Formula & Functional & Remark & Result \\
\hline
cyclo[C(CH3)CH2CH2CH2CH] adsorbed on Sc/Si-terminated ScSi(010) (axes c < a < b) & rev-vdW-DF2 & the program warned about an electronic state & shortest C–Sc bond length between adsorbate and surface 2.66 angstrom; longest carbon-carbon bond length in the adsorbate 1.54 angstrom \\
CO on Al/Sc-terminated Al$_3$Sc(111) & rev-vdW-DF2 & some starts fell apart, so it may be short-lived & shortest C–Sc bond length between adsorbate and surface 2.23 angstrom; intra-adsorbate C–O bond length 1.15 angstrom \\